Task: estimate the r2SCAN ΔSCF on r2SCAN+rVV10 geometries result for a surface O atom (bonded to 2 H and Hf; donating an H bond to O; 0.4 Å above the adsorbate-free surface's top heavy atom) beside reacted BuPO3H2 (split into C4H10O3P (on Hf) and H (on O)) on hydroxylated monoclinic HfO₂(1̄11) surface (2.3 terminal OH/nm², 2.3 bridging OH/nm²) (coverage 0.76 per nm²) (remark: its lab check passed, but had no case like this; other products may be lower).
Answer: BE(O 1s) relative to E_vac of the surface prior to adsorption (single-line experimental calibration) 538.53 eV, ΔBE(O 1s) vs. the substrate peak 3.33 eV, initial-state O 1s chemical shift referenced to the substrate signal 1.39 eV and relaxation contribution to the O 1s chemical shift with respect to the substrate peak 1.94 eV

Q: What does r2SCAN give for interstitial H in amorphous InGaZnO4 of low density (4.75 g/cm³) (Fermi level at the conduction band minimum, against ½H2) (remark: a learned potential made the glass; not checked against measurements)?
A: The standard deviation across samples of the minimum formation energy over all sites, charge +1 is 0.17 eV and the SD over samples of E_f at the most stable site (q = -1, hydride only at q = -1) is 0.10 eV.

Q: What does harmonic transition-state theory on RPBE//rev-vdW-DF2 give for the dissociation of adsorbed SiHCl₃ into adsorbed SiCl₃ and H on the Cl-covered, Si-terminated CoSi₂(111) surface (9.0 Cl nm⁻²) (1.12 nm² cell) (remark: the barrier may be too high, as the path starts above the reactants' lowest state; the surface itself rearranges; the layer rearranges into a higher form than its reference, and a lower one may exist; may include a further rebuilding of the surface; may be too fast, as any rise to the separated fragments isn't counted)?
A: The log10 of the reactive sticking coefficient at 300 °C, neglecting site blocking by the layer is -43.9.

Task: estimate the r2SCAN result for a P substitutional on Ca in CaF₂ [Fm3̄m] (remark: this charge state isn't settled).
Answer: dNN(P–F) at q = +3 1.59 Å, off-center displacement of P (charge state +3) 0.59 Å, dNN(P–F) at q = +1 1.79 Å, off-center displacement of P (charge state +1) 0.48 Å, dNN(P–F) at q = 0 1.72 Å and off-center displacement of P (charge state 0) 0.33 Å

Q: What does HSE06 on r2SCAN+rVV10 geometries give for Hf₀.₅Zr₀.₅O₂ in the polar orthorhombic Pca2_1 structure with Y replacing 6.25% and Ga replacing 6.25% of the cations, charge-balanced by vacancies on 3.12% of the O sites (stress-free, one quasi-random Hf14Zr14Y2Ga2O62 cell, lowest unconstrained path found for polarization reversal in 32 formula units) (remark: not checked against measurements)?
A: The ferroelectric switching barrier is 37.8 meV per formula unit.

Q: What does r2SCAN ΔSCF on r2SCAN+rVV10 geometries give for a surface O atom (bonded to H and 2 Al, and to Al of the adsorbate; donating 2 H bonds to O; level with the adsorbate-free surface's top heavy atom; one of 3 alike) beside intact adsorbed AlBr3 on hydroxylated α-Al₂O₃(0001) (15.3 bridging OH/nm²) (coverage 0.73 per nm²) (remark: its lab check passed, but had no case like this)?
A: The BE(O 1s) relative to E_vac of the surface prior to adsorption (single-line experimental calibration) is 536.23 eV, the ΔBE(O 1s) vs. the substrate peak is 1.99 eV, the initial-state O 1s chemical shift referenced to the substrate signal is 1.51 eV and the relaxation contribution to the O 1s chemical shift with respect to the substrate peak is 0.48 eV.

Q: What does PBE0-D3(BJ) give for the gas-phase reaction In(OiPr)3 + H2O → In(OH)(OiPr)2 + iPrOH?
A: The transition-state imaginary wavenumber (magnitude) is 911 cm⁻¹, the dTS(O-H), breaking bond is 1.205 Å, the dTS(In-O), breaking bond is 2.143 Å, the O-H distance of the forming bond at the TS is 1.228 Å and the In-O distance of the forming bond at the TS is 2.171 Å.

Q: What does PBEsol give for covellite CuS [P6₃/mmc] (r2SCAN structure)?
A: The Fermi velocity averaged over the Fermi surface is 5.18 ×10⁵ m/s.

Q: What does harmonic transition-state theory on r2SCAN+rVV10//rev-vdW-DF2 give for the decomposition of adsorbed C₂H₂ to adsorbed CHC and adsorbed H on the nitrogen-terminated (101̄1) face of ε-TaN (remark: the same calculation in rev-vdW-DF2 missed its lab check on barriers)?
A: The log10 of the forward rate constant in s⁻¹ at 200 °C is 0.0, the log10 of the forward rate constant in s⁻¹ at 300 °C is 2.4, the log10 of the forward rate constant in s⁻¹ at 400 °C is 4.0, the log10(k_rev/s⁻¹) at 300 °C, per site at unit coverages is 2.0 and the log10 of the fraction of gas-phase collisions with the surface that lead to reaction at 300 °C is 0.0.

Task: estimate the ωB97M-V//ωB97X-D3(BJ) result for the gas-phase reaction Mo(MeCp)(CO)2(NO) + Si(NH2)4 → Mo(NH2)(CO)2(NO) + Si(NH2)3(cyclo[C(CH3)CHCHCHCH]) (second reactant: a molecular model of an amino group; surface modeled: silicon nitride) (remark: another of the model's groups binds in the highest saddle, which may lie too low).
Answer: Eckart tunneling coefficient of the highest-lying transition state at 100 °C 1, Eckart tunneling coefficient of the highest-lying transition state at 200 °C 1, Eckart tunneling coefficient of the highest-lying transition state at 300 °C 1 and Eckart tunneling coefficient of the highest-lying transition state at 400 °C 1

Q: What does rev-vdW-DF2 give for the band of the Si-O stretch of OH bonded to Si (mixed with the motion of the slab's own bonds; 4 modes per cell) at the reacting site before the step O-H* + SiMe2(NMe2)2 → O-SiMe(NMe2)2* + CH4 on amorphous SiO2 with 4.1 OH per nm² (1.5 nm² cell) (remark: not checked against measurements; one small patch, and a learned potential made the glass)?
A: The IR intensity per cell with the field normal to the surface is 250 km/mol.

Task: estimate the r2SCAN on HSE06 geometries result for a Hf monovacancy in HfZrO₄ [Pc] (polar orthorhombic phase, Hf and Zr in alternate (001) planes, charge -3, spin 1/2, about C1 symmetry, nucleus: Hf with 7 O at 2.04 to 2.26 Å, 3.21 Å from the atom with the most spin) (remark: this charge is never the stable one; the isotropic part lacks core polarization).
Answer: isotropic component of the ¹⁷⁷Hf hyperfine tensor -3.19 MHz and b(¹⁷⁷Hf) in A∥ = a + 2b -0.15 MHz

Q: What does rev-vdW-DF2 give for W in place of one Mo atom 3.1 Å below the Si-terminated tetragonal MoSi2(112) surface?
A: The height of W relative to the top atomic plane of the clean surface is -3.07 Å, the Δr(W) relative to the lattice site is 0.00 Å, the d_min(W–Si) is 2.60 Å, the d_min(W–Mo) is 3.17 Å, the QTAIM charge of W is 0.06 e and the maximum host-atom displacement is 0.06 Å.

Q: What does r2SCAN on PBEsol geometries give for antisite disorder in PdSi [Pnma] (long-range order parameter 0.75, where 1 is ordered and 0 random) (remark: a cell changed shape, which a film might not allow)?
A: The N(EF) is 0.28 states/(eV atom) and the energy per atom relative to the perfect crystal is 0.144 eV per atom.

Task: estimate the RPBE//rev-vdW-DF2 result for surface decomposition of CHNH* to CNH* + H* on the Si termination of TiSi₂(111) in the C54 phase (remark: not checked against measurements; the surface itself rearranges).
Answer: reaction energy with each species adsorbed separately 1.05 eV

Task: estimate the DD-PBE0 result for the Cl_O defect in a-In-Ga-Zn-O with a cation ratio of In:Ga:Zn = 5:1:3 (mean over sites) (remark: a learned potential made the glass; not checked against measurements; the sites that gave a value needn't be typical).
Answer: ΔE_rxn of O vacancy filling (½Cl₂ reference, charge 0 → +1, EF = EC, negative when favored) -1.11 eV and ΔE_rxn of O vacancy filling (½Cl₂ reference, charge +2 → +1, EF = EC, negative when favored) -1.27 eV

Q: What does r2SCAN give for an O atom (neighbours Zn at 1.99 Å (which has 4 O), In at 2.09 Å (5 O), Zn at 2.16 Å (4 O), Zn at 2.16 Å (5 O); 2.43 Å from the defect) at interstitial H (charge 0; as H on metal; nearest metals Zn at 1.7 Å, Zn at 1.7 Å, Ga at 2.5 Å, Zn at 2.9 Å and In at 3.4 Å) in amorphous In-Ga-Zn oxide (In:Ga:Zn = 1:3:6) (remark: a learned potential made the glass; the structure isn't a minimum in HSE06; this form is never the stable one in HSE06)?
A: The s-orbital spin population in the atom's PAW sphere is 0.004 electrons and the p-orbital spin population in the atom's PAW sphere is 0.084 electrons.

Q: What does HSE06 band edges on the r2SCAN+rVV10 line-up give for a shorted metal-ferroelectric-metal structure of Pca2_1 Hf₀.₅Zr₀.₅O₂(001) with Mo(110) as top and bottom electrodes (8 cation planes thick, ordered alloy, at -2% biaxial strain, bcc Mo strained to fit the film, abrupt single-domain model, polarization counted from cubic fluorite) (remark: this method missed its lab check)?
A: The Φn (P pointing away from the interface) is 2.30 eV, the EC − EF at the interface that the polarisation points towards is 2.38 eV, the hole barrier height for polarization directed away from the interface is 3.48 eV and the hole barrier Φh at the interface with positive bound polarization charge is 3.39 eV.

Task: estimate the rev-vdW-DF2 result for Ru(C₂H₄)Cl₃* → RuCl₃* + C₂H₄* on Al-terminated RuAl(100) (remark: this method puts whole depositions too far uphill; the program warned about an electronic state; a bond is so stretched that an adsorbate may be little more than its pieces).
Answer: reaction energy with each species adsorbed separately 0.91 eV

Task: estimate the r2SCAN with HSE06 band edges + a hydrogenic model with r2SCAN's band mass result for Be on Ga's site in CuAu-ordered GaAlAs2 [P-4m2] (an ordered alloy) (remark: this method missed its lab check).
Answer: (0/-) charge transition level above the VBM 0.04 eV and (0/-) charge transition level below the CBM 1.81 eV

Task: estimate the r2SCAN+rVV10 result for (cyclopentadienyl)tris(dimethylamido)hafnium adsorbed on a full inhibitor layer of trichloro(propyl)silane (bound by Si(nPr)Cl3 → SiC3H7Cl2* + Cl*; 2.0 per nm²), less one molecule per cell, on clean (111) surface of copper (1.48 nm² cell) (remark: the inhibitors move aside, over an unknown barrier).
Answer: minimum interatomic distance between C of the adsorbed molecule and Cu of the substrate surface 2.46 Å, Δz of the precursor's Hf from the undisturbed layer's top heavy atom, positive above it 0.6 Å and Bader net charge of the adsorbate 0.17 e

Task: estimate the ωB97M-V//ωB97X-D3(BJ) result for gaseous SnH (name: tin monohydride).
Answer: energy change on structural relaxation of the cation after vertical ionization 0.00 eV and ΔE for anion relaxation from the neutral equilibrium structure -0.01 eV

Task: estimate the r2SCAN+rVV10 result for a C atom (bonded to 2 F and C, and to Mo of the surface) of intact adsorbed hexafluorobutadiene on bare Mo(110) (coverage 0.89 per nm²) (remark: at best metastable, as a reacted form is lower).
Answer: shortest C–F bond 1.36 Å, distance from C to its farthest bonded F neighbor 1.39 Å, length of the C–C bond 1.52 Å, C–Mo bond length to the surface 2.13 Å and height z (z = 0 at the top heavy atom of the adsorbate-free surface) 2.1 Å

Q: What does optB86b-vdW on r2SCAN geometries give for Ti migration by the vacancy mechanism in W2C [P-31m] (on W's site, paired with a vacancy of W) (remark: not checked against measurements; activation energies built on it missed their lab check)?
A: The diffusion barrier along [001] is 2.96 eV, the Em (3D), upper bound is 3.13 eV and the E_saddle,max (solute hops) − E_min (solute–vacancy pair) is 2.10 eV.